YPdAs [Pnma] by DFT (r2SCAN) -> shear modulus 55.3 GPa, modulus of elasticity in tension 143 GPa, Poisson ratio 0.29, density 7.78 g/cm3, B 113 GPa, universal anisotropy 0.12
LaY₂InO [No. 123] by DFT (r2SCAN) -> shear modulus 42.6 GPa, modulus of elasticity in tension 108 GPa, Poisson ratio 0.27, density 6.35 g/cm3, B 78.7 GPa, universal anisotropy 0.36